Calculated properties

Calculations on GePb7C7Sn (P3m1) with MACE-MPA-0 (machine-learned potential) yield a wavenumber of the lowest-lying optical phonon at the Brillouin zone centre (negative if imaginary) of 13.34 1/cm.
Calculations on cesium rubidium bismuth fluoride (Cs2RbBiF6) (Fm-3m) with LDA yield a wavenumber of the lowest-lying optical phonon at the Brillouin zone centre (negative if imaginary) of -97.34 1/cm.
Calculations on rubidium potassium telluride (RbKTe3) (Cmc21) with GGA-PBEsol yield a wavenumber of the lowest-lying optical phonon at the Brillouin zone centre (negative if imaginary) of 41.57 1/cm.
As measured, ZrO2 (baddeleyite, P21/c) has a size of the birefringence of 0.07 (greatest minus least index). As measured, ZrO2 (phase not stated) has an electronic permittivity of 4.8 (refractive index squared) and a refractive index of 2.19 (average index). With GGA-PBEsol, we obtain for anatase-type ZrO2 a wavenumber of the lowest-lying optical phonon at the Brillouin zone centre (negative if imaginary) of 126.9 1/cm, a mean electronic dielectric constant ε_∞ of 4.476, a n_avg (long-wavelength limit, mean over directions) of 2.116 and a Δn (n_e − n_o) of -0.048.
With GGA-PBE, we obtain for Li2Ca4AgCd (R-3m) a wavenumber of the lowest-lying optical phonon at the Brillouin zone centre (negative if imaginary) of 55.72 1/cm.
Calculations on ordered GaP0.25As0.75 (Amm2) with PET-OMat-S (machine-learned potential) yield a wavenumber of the lowest-lying optical phonon at the Brillouin zone centre (negative if imaginary) of 56.52 1/cm.
Calculations on ordered Sn0.5Si0.5O2 (Cmmm) (in the TiSiO4 lattice) with BLYP yield a wavenumber of the lowest-lying optical phonon at the Brillouin zone centre (negative if imaginary) of -65.93 1/cm.
With GGA-PBE, we obtain for strontium zinc nitride (SrZn2N2) (P-3m1) a wavenumber of the lowest-lying optical phonon at the Brillouin zone centre (negative if imaginary) of 122.0 1/cm.
With PET-OMat-S+D3(BJ) (machine-learned potential), we obtain for tungsten sulfide (WS2) (P63/mmc) (+4.5% strain applied along the [1-100] axis) a wavenumber of the lowest-lying optical phonon at the Brillouin zone centre (negative if imaginary) of 21.10 1/cm.
Calculations on SrGeO3 (R32) (at a pressure of 15 GPa) with rigid-ion Morse (force field) yield a wavenumber of the lowest-lying optical phonon at the Brillouin zone centre (negative if imaginary) of 62.22 1/cm.
Calculations on indium oxide (In2O) (Pn-3m) with WC yield a wavenumber of the lowest-lying optical phonon at the Brillouin zone centre (negative if imaginary) of -87.38 1/cm.
Calculations on calcium fluoride (CaF2) (Fm-3m) with GGA-PBE yield a wavenumber of the lowest-lying optical phonon at the Brillouin zone centre (negative if imaginary) of 229.8 1/cm.
With GFN1-xTB (tight binding), we obtain for scandium gallium oxide (ScGa3O6) (R3) a wavenumber of the lowest-lying optical phonon at the Brillouin zone centre (negative if imaginary) of 111.1 1/cm.
With PET-OMAD-S (machine-learned potential), we obtain for calcium lanthanum germanide (Ca3LaGe8) (P-4m2) a wavenumber of the lowest-lying optical phonon at the Brillouin zone centre (negative if imaginary) of -47.62 1/cm.
With MACE-MPA-0 (machine-learned potential), we obtain for the Ti-Ir-Co compound TiIrCo2 (P4/mmm) a wavenumber of the lowest-lying optical phonon at the Brillouin zone centre (negative if imaginary) of 144.9 1/cm.
With GGA-PBE, we obtain for GaAlAsSb (P3m1) (-0.8% uniaxial strain along [0001]) a wavenumber of the lowest-lying optical phonon at the Brillouin zone centre (negative if imaginary) of 49.36 1/cm.
Calculations on LaAu2Si2 (I4/mmm) with PET-MAD-S 1.6 (machine-learned potential) yield a wavenumber of the lowest-lying optical phonon at the Brillouin zone centre (negative if imaginary) of 49.48 1/cm.
With GGA-PBEsol, we obtain for ordered Sc0.25Ga0.25Al0.5N (P3m1) a wavenumber of the lowest-lying optical phonon at the Brillouin zone centre (negative if imaginary) of 96.72 1/cm, a mean electronic dielectric constant ε_∞ of 5.630, a n_avg (long-wavelength limit, mean over directions) of 2.373 and a Δn (n_e − n_o) of -0.006.
With GGA-PBEsol, we obtain for MoOS (P4/nmm) a wavenumber of the lowest-lying optical phonon at the Brillouin zone centre (negative if imaginary) of 103.3 1/cm.
Calculations on ordered Al0.5In0.5N (R-3m) (+2.25% strain applied along the [0001] axis) with LDA yield a wavenumber of the lowest-lying optical phonon at the Brillouin zone centre (negative if imaginary) of 176.0 1/cm and a mean electronic dielectric constant ε_∞ of 7.295.
Calculations on ordered Cd0.5Hg0.5S (P3m1) (+2.4% (10-10) biaxial strain) with LDA yield a wavenumber of the lowest-lying optical phonon at the Brillouin zone centre (negative if imaginary) of 34.10 1/cm.
Calculations on Mg2TiGeSe6 (R3) with MACE-MPA-0 (machine-learned potential) yield a wavenumber of the lowest-lying optical phonon at the Brillouin zone centre (negative if imaginary) of 33.21 1/cm.
With PET-OMat-S (machine-learned potential), we obtain for molybdenum chromium boride (MoCrB8) (C2/m) a wavenumber of the lowest-lying optical phonon at the Brillouin zone centre (negative if imaginary) of 227.5 1/cm.
Calculations on In2AlN2As (P3m1) with SevenNet-0 (machine-learned potential) yield a wavenumber of the lowest-lying optical phonon at the Brillouin zone centre (negative if imaginary) of 31.30 1/cm.
Calculations on the Ti-W compound TiW (Cmmm) (+3.6% strain applied along the [001] axis) with PET-MAD-S 1.6 (machine-learned potential) yield a wavenumber of the lowest-lying optical phonon at the Brillouin zone centre (negative if imaginary) of 132.4 1/cm.
With GGA-PBE, we obtain for alpha-AlH3 (-2.4% (0001) biaxial strain) a wavenumber of the lowest-lying optical phonon at the Brillouin zone centre (negative if imaginary) of 302.1 1/cm.
With PET-MAD-S 1.6 (machine-learned potential), we obtain for Cs2ZrF4Cl2 (P4/mmm) (remark: doubtful: it relaxed to a cell whose proportions differ from the given one's by over 8%) a wavenumber of the lowest-lying optical phonon at the Brillouin zone centre (negative if imaginary) of 29.97 1/cm.
With SevenNet-0 (machine-learned potential), we obtain for ordered Si0.5Ge0.5 (P3m1) a wavenumber of the lowest-lying optical phonon at the Brillouin zone centre (negative if imaginary) of 76.87 1/cm.
Calculations on cesium rubidium fluoride (Cs5RbF6) (P-3m1) with GGA-PBEsol yield a wavenumber of the lowest-lying optical phonon at the Brillouin zone centre (negative if imaginary) of 26.04 1/cm and a mean electronic dielectric constant ε_∞ of 2.385.
With LDA, we obtain for ordered CdS0.5Se0.5 (P3m1) a wavenumber of the lowest-lying optical phonon at the Brillouin zone centre (negative if imaginary) of 38.49 1/cm.
With PET-OMat-S (machine-learned potential), we obtain for MoSi2-type Au2Al a wavenumber of the lowest-lying optical phonon at the Brillouin zone centre (negative if imaginary) of 76.32 1/cm.
With GGA-PBE, we obtain for tantalum titanium carbide (TaTi3C4) (Pm-3m) a wavenumber of the lowest-lying optical phonon at the Brillouin zone centre (negative if imaginary) of 209.3 1/cm.